Simulation summary

The 121Sb Mössbauer spectrum of Rh3 Sb2 Sn2 (space group P2_1/c) was studied in r2SCAN, where its chemical isomer shift of antimony with respect to InSb equals -0.05 mm/s, its antimony nuclear quadrupole coupling e²Qq equals -12.29 mm/s, its EFG Vzz (Sb) equals 28.0 ×10²¹ V/m² and its EFG asymmetry parameter η at the Sb site equals 0.30.